| Formula | Symmetry | Functional | Result |
|---|---|---|---|
| NaGdGeO4 | Pnma | DFT (r2SCAN) | mean vibrational wavenumber of the Na sublattice 197 cm-1; mean vibrational wavenumber of the Gd sublattice 136 cm-1; mean vibrational wavenumber of the Ge sublattice 297 cm-1; mean vibrational wavenumber of the O sublattice 432 cm-1 |
| orthorhombic VYO3 | - | r²SCAN+U | mean vibrational wavenumber of the Y sublattice 181 cm-1; mean vibrational wavenumber of the V sublattice 310 cm-1; mean vibrational wavenumber of the O sublattice 434 cm-1 |
| LaTiSbO6 | P312 | DFT (r2SCAN) | mean vibrational wavenumber of the La sublattice 112 cm-1; mean vibrational wavenumber of the Ti sublattice 310 cm-1; mean vibrational wavenumber of the Sb sublattice 234 cm-1; mean vibrational wavenumber of the O sublattice 435 cm-1 |
| ZnMnTe2 | P-4m2 | r²SCAN+rVV10 | mean vibrational wavenumber of the Zn sublattice 135 cm-1; mean vibrational wavenumber of the Mn sublattice 161 cm-1; mean vibrational wavenumber of the Te sublattice 108 cm-1 |
| InFeAg2O4 | P-3m1 | r²SCAN+U | mean vibrational wavenumber of the Ag sublattice 110 cm-1; mean vibrational wavenumber of the Fe sublattice 215 cm-1; mean vibrational wavenumber of the In sublattice 185 cm-1; mean vibrational wavenumber of the O sublattice 430 cm-1 |
| InS | Pnnm | DFT (r2SCAN) | mean vibrational wavenumber of the In sublattice 114 cm-1; mean vibrational wavenumber of the S sublattice 240 cm-1 |
| MnCoSe2 | P-4m2 | r²SCAN+rVV10 | average phonon frequency ⟨ω⟩ 152 cm-1; equivalent Debye temperature for the first phonon frequency moment 292 K; largest phonon band gap 31 cm-1; zero-point vibrational energy 28.4 meV atom⁻¹; mass-specific isochoric heat capacity at 298 K 0.348 J/g·K |
| Sr2PdScO6 | P21/c | DFT (r2SCAN) | mean vibrational wavenumber of the Sr sublattice 119 cm-1; mean vibrational wavenumber of the Pd sublattice 273 cm-1; mean vibrational wavenumber of the Sc sublattice 261 cm-1; mean vibrational wavenumber of the O sublattice 383 cm-1 |